DFT-r2SCAN predicts that Cl in an interstitial position in AlN2Ti [I41/amd, #141] (Cl kicks out one N and occupies its site, HCl and H2 partial pressures of 1 bar each, neglecting compound formation) (remark: not checked against measurements; the small cell strains the interstitial, raising its energy) has a log₁₀ solubility of Cl (Cl/host atomic ratio) at 100 °C of -120.2, a log₁₀ solubility of Cl (Cl/host atomic ratio) at 400 °C of -68.9 and a log₁₀ solubility of Cl (Cl/host atomic ratio) at 800 °C of -45.0.
r2SCAN+rVV10 on rescaled r2SCAN geometries predicts that Cl in an interstitial position in CNb [Fm-3m, #225] (Cl_C plus the kicked-out C atom, p_Cl2 = 1 bar, competing compounds not considered) (remark: not checked against measurements; the defect's cell may have distorted, which slightly raises its energy; the small cell strains the interstitial, raising its energy) has a log₁₀ solubility of Cl (Cl/host atomic ratio) at 100 °C of -92.2, a log₁₀ solubility of Cl (Cl/host atomic ratio) at 400 °C of -52.6 and a log₁₀ solubility of Cl (Cl/host atomic ratio) at 800 °C of -34.2.
RPBE on rescaled r2SCAN geometries predicts that Cl in an interstitial position in MoP [P-6m2, #187] (in 1 bar HCl + 1 bar H2, provided no compound precipitates) (remark: not checked against measurements) has a log₁₀ solubility of Cl (Cl/host atomic ratio) at 100 °C of -107.8, a log₁₀ solubility of Cl (Cl/host atomic ratio) at 400 °C of -62.4 and a log₁₀ solubility of Cl (Cl/host atomic ratio) at 800 °C of -41.2.
r2SCAN+rVV10 on rescaled r2SCAN geometries predicts that Cl in an interstitial position in RhSi [Pnma, #62] (Cl_Si plus the kicked-out Si atom, p_Cl2 = 1 bar, competing compounds not considered) (remark: not checked against measurements) has a log₁₀ solubility of Cl (Cl/host atomic ratio) at 100 °C of -71.1, a log₁₀ solubility of Cl (Cl/host atomic ratio) at 400 °C of -41.5 and a log₁₀ solubility of Cl (Cl/host atomic ratio) at 800 °C of -27.7.
RPBE on rescaled r2SCAN geometries predicts that Cl in an interstitial position in NV [P-6m2, #187] (Cl_N plus the kicked-out N atom, p_Cl2 = 1 bar, competing compounds not considered) (remark: not checked against measurements; the lowest interstitial has a host atom off its site, which may take a high barrier to reach; in the undisturbed crystal it would dissolve less, bind to vacancies much more strongly and perhaps move faster; the small cell strains the interstitial, raising its energy) has a log₁₀ solubility of Cl (Cl/host atomic ratio) at 100 °C of -118.8, a log₁₀ solubility of Cl (Cl/host atomic ratio) at 400 °C of -68.0 and a log₁₀ solubility of Cl (Cl/host atomic ratio) at 800 °C of -44.4.
RPBE on rescaled r2SCAN geometries predicts that interstitial Cl in CoSi [P213] (under 1 bar each of HCl and H2, if no compound forms) (remark: not checked against measurements; the small cell strains the interstitial, raising its energy) has a log₁₀ solubility of Cl (Cl/host atomic ratio) at 100 °C of -131.5, a log₁₀ solubility of Cl (Cl/host atomic ratio) at 400 °C of -75.3 and a log₁₀ solubility of Cl (Cl/host atomic ratio) at 800 °C of -49.2.